First-principles data

C10H4N2S2 [No. 14], +1% biaxial strain in the (010) plane | HSE06+D3(BJ) | electron band mass 2.38 mₑ